DFT results

When In₃Na₃O₈Pd (space group R3̄m, rhombohedral) is calculated with r2SCAN shifted to the HSE06 gap, the refractive index at 589 nm (across c) is 2.13 and the refractive index at 589 nm (along c) is 1.94. When Ca₂Mg₂Zn (space group C2/c, monoclinic) is calculated with r²SCAN, the plasma frequency is 3.78 eV, the rms Fermi velocity is 4.72 ×10⁵ m/s, the resistivity times mean free path is 17.6 ×10⁻¹⁶ Ω m², the lowest plasma frequency is 2.92 eV, the highest plasma frequency is 4.48 eV and the resistivity times mean free path along best axis is 12.9 ×10⁻¹⁶ Ω m². When FeO₁₀Si₄Sr (space group P4/ncc, tetragonal) is calculated with r2SCAN+U, the site moments (Fe) is 3.45 μB. We ran r²SCAN on Al₂HfLaPd₄ (space group P6̄m2, hexagonal) and found that its permittivity at 633 nm (ε1) is -1.1 and its permittivity at 633 nm (ε2) is 9.6. When Ir₃LaMg₃Y₂ (space group Amm2, orthorhombic) is calculated with r²SCAN, the interband ε2 (0.5 eV) is 48, the interband ε2 (0.75 eV) is 47, the interband ε2 (1 eV) is 44, the interband ε2 (1.25 eV) is 36, the interband ε2 (1.5 eV) is 28 and the interband ε2 (2 eV) is 21. We ran r²SCAN on ThPdIn (space group P-62m) and found that its resistivity times mean free path along worst axis is 35.4 ×10⁻¹⁶ Ω m². We ran r²SCAN on Ag₂BaO₇Ta₂ (space group I4/mmm, tetragonal) and found that its electrons per atom (filled shells, Ag 4d) is 9.9, its band centre from the valence band top (filled shells, Ag 4d) is -1.89 eV, its electrons per atom (filled shells, Ba 5p) is 5.9, its band centre from the valence band top (filled shells, Ba 5p) is -10.23 eV, its electrons per atom (filled shells, Ta 5d) is 2.4 and its band centre from the valence band top (filled shells, Ta 5d) is -3.92 eV. We ran r²SCAN on Al₃Ni₂PdY₃ (space group P6̄2m, hexagonal) and found that its quadrupole coupling size (Al) is 0.366 MHz and its highest NQR line (Al) is 0.109 MHz. We ran r²SCAN on BCo₂Ga₂Sr (space group P4/mmm, tetragonal) and found that its largest spin moment within a sphere is 0.72 μB and its best other order less best altermagnet is -80 meV per magnetic atom. We ran r2SCAN+U on Cd₂MnNpO₆ (space group R3̄, rhombohedral) and found that its calculated band gap is 1.01 eV. When Zr3PbO (space group Cmcm) is calculated with r²SCAN, the absorption of a small sphere in water (400 to 700 nm) is 16 μm²/μm³ and the absorption of a small sphere in water (700 to 1350 nm) is 5.8 μm²/μm³. When Al₅Au₃Ca₂ (space group Cmc2₁, orthorhombic) is calculated with r²SCAN, the mean Bader charge (Ca) is 1.35 e, the mean Bader charge (Au) is -2.96 e and the mean Bader charge (Al) is 1.24 e. When Co₂CuNi₅ (space group Immm, orthorhombic) is calculated with r²SCAN, the formation energy is 0.10 eV per atom. We ran r²SCAN on Au₃GaGe₄La₂ (space group P4̄m2, tetragonal) and found that its colour CIELAB (L*) is 80, its colour CIELAB (a*) is 1, its colour CIELAB (b*) is 0.00 and its colour CIELAB (C*) is 1. When La5Si2Te (space group I4/mcm) is calculated with r²SCAN, the states at the Fermi level is 0.67 per eV per atom. When the 121Sb Mössbauer spectrum of Sc4GeSbSe2 (space group P2/m) is calculated with r²SCAN, the isomer shift against InSb (Sb) is 1.44 mm/s, the quadrupole coupling (Sb) is 0.51 mm/s, the field gradient Vzz (Sb) is -1.17 ×10²¹ V/m² and the field gradient's asymmetry (Sb) is 0.63. We ran r²SCAN on Ga₃Ge₂Y₂ (space group C2/m, monoclinic) and found that its interband ε2 (3 eV) is 18 and its interband ε2 (5 eV) is 7.9. When C₁₀H₁₈N₂O₂ (space group P1̄, triclinic) is calculated with r2SCAN+rVV10, the electron effective mass is 12.00 electron masses. We ran r²SCAN on HfRuSc₄ (space group P4/mmm, tetragonal) and found that its nearest neighbours (Sc–Ru) is 2.74 Å and its nearest neighbours (Sc–Hf) is 3.15 Å. We ran r²SCAN on Ni₆Zn₂Zr₃ (space group Im3̄m, cubic) and found that its bulk modulus is 153 GPa. When CuLa₂NRu (space group P4/mmm, tetragonal) is calculated with r²SCAN, the colour CIELAB (L*) is 80, the colour CIELAB (a*) is -2, the colour CIELAB (b*) is 12 and the colour CIELAB (C*) is 12. We ran r2SCAN+U+rVV10 on Br₆CrSc (space group P3̄1c, trigonal) and found that its electron mass (in the ab plane) is 15 m_e. We ran r²SCAN on Cu₄In₂ScTi (space group P4/mmm, tetragonal) and found that its formation energy is -0.27 eV per atom. When 2H-MoTe₂ (space group P6₃/mmc, hexagonal) is calculated with r2SCAN+rVV10, the field gradient Vzz (Mo) is -7.16 ×10²¹ V/m², the field gradient's asymmetry (Mo) is 0.00, the quadrupole coupling size (Mo) is 3.81 MHz, the highest NQR line (Mo) is 1.14 MHz, the field gradient Vzz (Te) is -19.5 ×10²¹ V/m² and the field gradient's asymmetry (Te) is 0.00.